Calculated properties

[HSE06 on r²SCAN geometries] GaAs:S (F-43m, N_S = 8.1×10²⁰ cm⁻³, 3.7% of As sites), non-SOC calculation, ordered array of neutral impurities, host at its undoped r2SCAN lattice constants (remark: not checked against measurements): L-valley energy relative to the conduction band minimum in the undoped host = 0.405 eV, L-valley energy shift with respect to the CB edge due to doping = 0.142 eV
[DFT-r2SCAN] GaAs (F-43m) with Si on 3.12% of the As sites (6.9×10²⁰ cm⁻³), periodic array of neutral dopants, at the undoped r2SCAN lattice, no spin-orbit coupling (remark: not checked against measurements): L-valley energy relative to the conduction band minimum in the undoped host = 0.409 eV, L-valley energy shift with respect to the CB edge due to doping = -0.028 eV
[TASK on r²SCAN geometries] SiGe:Al (F-43m, N_Al = 7.3×10²⁰ cm⁻³, 3.12% of Si sites), ordered alloy supercell, periodic charge-neutral doping, pristine r2SCAN lattice constants, SOC not included (remark: not checked against measurements): L-valley energy relative to the conduction band minimum in the undoped host = 0.541 eV, L-valley energy shift with respect to the CB edge due to doping = 0.023 eV
[TASK on r²SCAN geometries] SiGe:B (F-43m, N_B = 2.2×10²⁰ cm⁻³, 0.926% of Ge sites), ordered alloy supercell, periodic charge-neutral doping, pristine r2SCAN lattice constants, SOC not included (remark: not checked against measurements): L-valley energy relative to the conduction band minimum in the undoped host = 0.541 eV, L-valley energy shift with respect to the CB edge due to doping = -0.006 eV
[LAK on r²SCAN geometries] GaAs (F-43m) with Cd on 6.25% of the Ga sites (1.4×10²¹ cm⁻³), periodic array of neutral dopants, at the undoped r2SCAN lattice, no spin-orbit coupling (remark: not checked against measurements): L-valley energy relative to the conduction band minimum in the undoped host = 0.276 eV, L-valley energy shift with respect to the CB edge due to doping = 0.004 eV